Simulation summary

compound; symmetry; system; functional; remark; result
W (110), bare; -; "reaction [CH3S]* + Hf(NMe2)4 → NMe2* + [CH3S]Hf(NMe2)3 (Hf(NMe2)4 = tetrakis(dimethylamido)hafnium) at a full inhibitor layer of methanethiol (bound by MeSH → CH3S* + ½ H2; 8.1 per nm²), simulation cell cross-section 1.48 nm²"; r²SCAN+rVV10; "not checked against measurements; from a constrained structure, not a true saddle"; "transition-state level, with the zero of energy at the separated reactants 4.72 eV; ΔE‡ (from the adsorbed state) 5.52 eV"
amorphous Ga2O3; -; "Ga atom (bonded to 5 O; 3.47 Å from the defect) at an O vacancy (charge +2; the missing O was bonded to 3 Ga; nearest metals Ga at 1.7 Å, Ga at 2.0 Å, Ga at 2.0 Å, Ga at 3.0 Å and Ga at 3.5 Å)"; LAK on r²SCAN geometries; "such values missed their lab check; a learned potential made the glass; includes a lasting rearrangement of the glass"; C_Q(⁷¹Ga) -20.7 MHz
bare (100)-oriented copper surface; -; ordered monolayer of the phosphonic acid C8H19O3P (R-PO(OH)2 → RPO3H* + ½ H2, R = octyl), Γ = 5.26 molecules nm⁻², 2/cell; rev-vdW-DF2; "this kind of calculation missed its lab check; such tilts were far too large; a proton has passed between the heads, so the equation gives their average form"; average tail tilt angle from the surface normal 21 deg
(111) face of TiN with a full O adlayer, one-third H-capped, occupying the positions of the missing next N layer; -; O atom (bonded to N, and to Ti of the surface) of intact adsorbed NO, θ = 1.08 nm⁻²; r²SCAN+rVV10; "an idealized termination; a bond of the surface opens"; "interatomic distance between bonded O and N atoms 1.42 Å; O(adsorbate)-Ti(surface) bond distance 1.86 Å; vertical offset Δz from the highest non-H atom of the pre-adsorption surface 1.5 Å"
reaction 4 CoAl(s) + CoH(PF3)4(g) → 4 AlF3(s) + Co2P(s) + 3 CoP(s) + 1/2 H2(g); -; -; r²SCAN+rVV10//rev-vdW-DF2; this method missed its lab check, putting depositions too far uphill; "reaction energy (electronic) -21.14 eV; reaction free energy at 200 °C with each gas at 1 bar -19.89 eV; reaction free energy at 300 °C with each gas at 1 bar -19.63 eV; reaction free energy at 400 °C with each gas at 1 bar -19.37 eV"
anatase cell of 8 TiO2 units in which zinc replaces 1 of the titanium atoms and 1 oxygen atom is missing; -; lowest-energy configuration found, zero stress; r²SCAN+rVV10; "this method missed its lab check; these methods wrongly put other TiO2 phases below rutile"; E − E_rutile 23.1 meV per formula unit
Cu2ScSi2; I4/mmm, No. 139; (101)-oriented single crystal, current in the (101) plane at 90° to [010], completely diffuse boundary scattering at the surfaces; r²SCAN + a Boltzmann size-effect model; "not checked against measurements; its bulk resistivity comes from a calculation that missed its lab check"; "electrical resistivity as a 5 nm thin film at 295 K 26.7 μΩ-cm; electrical resistivity as a 10 nm thin film at 295 K 19.1 μΩ-cm; electrical resistivity as a 20 nm thin film at 295 K 14.8 μΩ-cm"
polar orthorhombic (Pca21) ZrO2 with Sn on 6.25% of the cation sites; -; stress-free cell, one SQS of composition Zr30Sn2O64, uniform +P to -P reversal, polar ↔ spacer layers; DFT (PBEsol); "not checked against measurements; another path to the same state is lower"; polarization switching barrier 84.2 meV per formula unit
the gas-phase dissociative electron attachment e⁻ + BMe2(OAc) → BMe(OAc) + CH3⁻; -; -; ωB97M-V//ωB97X-D3(BJ); not checked against measurements; 0 K thermochemical threshold energy 3.49 eV
one NO molecule on free-standing monolayer h-BN with a triangular nine-atom hole (six B and three N) whose 9 rim atoms each carry one H; -; -; r²SCAN+rVV10; "r2SCAN+rVV10 missed its lab check on the few such cases measured; only a gas that has settled in a well meets a barrier"; energy at the top of the permeation barrier, measured from the gas-phase level -0.064 eV
surface reaction CH3NH2(a) → CH3(a) + NH2(a) over Si-terminated PtSi(011) (axes b < a < c); -; -; harmonic transition-state theory on optB88-vdW//rev-vdW-DF2; the same calculation in rev-vdW-DF2 missed its lab check on barriers; "log10 k_fwd (s⁻¹) at 200 °C -2.9; log10 k_fwd (s⁻¹) at 300 °C 0.0; log10 k_fwd (s⁻¹) at 400 °C 2.0; log10 of the site-normalized backward rate constant in s⁻¹ at unit coverages, 300 °C -13.4; log10 γ at 300 °C, γ = reaction probability per gas-surface collision -4.4"
Ge(110), with one H on each top Ge atom; -; etch step (*Ge)(*GeH)2GeH + HF(g) + HF(g) → (*Ge)(*GeH)2GeF + HF(g) + H2(g) (HF replacing H, with a second HF as the proton's relay), 1.36 nm² cell; RPBE//r²SCAN+rVV10; r2SCAN+rVV10 missed its lab check on barriers; "intrinsic activation barrier (referenced to the adsorbed reactants) 1.31 eV; transition-state energy minus the sum of the isolated reactant energies 1.13 eV; backward activation energy E_a,b (adsorbed products as reference) 1.67 eV"
InGaZnO4 in the amorphous phase; -; "O atom (bonded to 1 In, 1 Ga and 1 Zn; 1.73 Å from the defect) at interstitial H (charge +1; as a hydroxyl; nearest metals Ga at 2.3 Å, In at 2.6 Å, Ga at 2.6 Å, Zn at 2.7 Å and Ga at 2.9 Å)"; LAK on r²SCAN geometries; "such values missed their lab check; a learned potential made the glass; the sign means little, as η is near 1"; ¹⁷O QCC (C_Q) -3.71 MHz
acetylacetone (enol) adsorbed on fluorinated wurtzite ZnO(10-10), with 11.9 F per nm²; -; coverage 0.75 × 10¹⁴ cm⁻², molecular state; HSE06-D3//r²SCAN+rVV10; "not checked against measurements; the surface is metastable, as it has a lower form; at best metastable, as a reacted form is lower in r2SCAN+rVV10; a bond of the surface opens"; adsorbate binding energy E_b (more negative = stronger binding) -1.20 eV
H/Si(100)-(2×1) (1 ML, one H per dimer atom); -; "surface Si atom (bonded to H and 2 Si, and to In of the adsorbate; 0.1 Å above the adsorbate-free surface's top heavy atom) beside reacted InCl3 (inserted into a surface Si-Si bond), θ = 0.85 nm⁻²"; r²SCAN on r²SCAN+rVV10 geometries; other products may be lower; "ground-state Bader charge of Si 0.50 e; final-state Bader charge of Si, including the core-hole charge -0.60 e"
AsNb; I41md, No. 109; self-supporting film (orientation (001), thickness 1.77 nm), 12-atomic-layer slab, asymmetric termination, ordered H adsorption on the Nb-terminated top side at a coverage of 8.3 × 10¹⁴ atoms/cm²; RPBE on rescaled r²SCAN geometries; functionals differ widely on its moments; electronic density of states D(E_F) per atom of the conducting material 0.443 states/(eV atom)